Calculated properties

1. lithium niobate-structured LiTaO₃ (101̄0)–Pb (001) interface: r2SCAN+rVV10 interfacial spacing d 2.62 Å
2. fcc Al (100)/antiperovskite Na₃OCl (100) interface: r2SCAN+rVV10 with HSE06 band edges (remark: this method failed a lab check: a barrier's change between two metals on one substrate) electron injection barrier -0.07 eV, hole injection barrier 3.73 eV
3. R-3c AlF3(10-14) on I-42d CuGaTe2(110): r2SCAN+rVV10 work per unit area to separate the interface into two free surfaces 0.44 J/m^2, minimum distance across the interface d_min 2.07 Å, interface dipole potential 1.89 eV
4. Al solute in Cu: r2SCAN change in stacking fault energy per unit solute concentration -4.270 mJ/m² per at.%, SFE of the pure metal 51.074 mJ/m², ΔV per solute atom 2.638 Å^3
5. monoclinic Ni₃Sn₄ (001)/monoclinic Li₃TaO₄ (001) interface: r2SCAN+rVV10 with HSE06 band edges (remark: this method failed a lab check: a barrier's change between two metals on one substrate) electron injection barrier 1.98 eV, hole injection barrier 4.17 eV
6. TaN (101̄0) [P6̄m2] on top of cubic ScAl₃ (100): r2SCAN+rVV10 work per unit area to separate the interface into two free surfaces 2.97 J/m^2, minimum distance across the interface d_min 1.91 Å, contact potential 1.05 eV
7. tetragonal Si₃Ge (110) [diamond structure (100)] on a monoclinic Gd₃BiO₃ (100) substrate: r2SCAN+rVV10 with HSE06 band edges (remark: 4f levels left out) valence-band edge of the film above that of the substrate -0.82 eV, conduction-band edge of the film above that of the substrate -0.62 eV
8. hexagonal ZnO (112̄0) on a cubic FeS₂ (100) substrate: r2SCAN+rVV10 with HSE06 band edges valence-band edge of the film above that of the substrate -0.87 eV, conduction-band edge of the film above that of the substrate -0.58 eV